- surface reaction HF(ads) → F(ads) + H(ads) on Ir(211): RPBE//rev-vdW-DF2 (remark: not checked against measurements) ΔE_r (each adsorbed species calculated separately) -0.73 eV
- clean ruthenium (0001) surface, reaction HfCl4 → HfCl3* + Cl* at a full inhibitor layer of diethyl sulfide (bound by Et2S → C2H5S* + C2H5*; 2.5 per nm²), less one molecule per cell,, cell footprint 1.57 nm²: r2SCAN+rVV10 (remark: not checked against measurements) reaction energy to the adsorbed products, relative to the separated reactants -3.00 eV
- amorphous InGaZnO4 with 6.9 OH per nm², reaction [C4H9S]* + HfCl4 → Cl* + [C4H9S]HfCl3 at a full inhibitor layer of butanethiol (bound by BuSH + OH* → C4H9S* + H2O; 5.2 per nm²), 1.16 nm² cell: optB88-vdW//r2SCAN+rVV10 (remark: not checked against measurements; one patch of a glass that a learned potential made; the separated products may be too high; the slab has a lower form) ΔE, separated reactants → separated products 0.54 eV
- model native oxide of Mo: a-MoO3, 4.1 OH nm⁻², reaction Ru(tmm)(CO)3 → Ru(tmm)(CO)2* + CO (Ru(tmm)(CO)3 = tricarbonyl(trimethylenemethane)ruthenium) at a full inhibitor layer of acetic acid (bound by AcOH + OH* → C2H3O2* + H2O; 4.1 per nm²), less one molecule per cell,, cell footprint 1.46 nm²: HSE06-D3(BJ)//r2SCAN+rVV10 (remark: not checked against measurements; a structure isn't fully relaxed; one patch of a glass that a learned potential made; the reference layer relaxed to a lower form; the separated products may be too high) ΔE, separated reactants → separated products 0.69 eV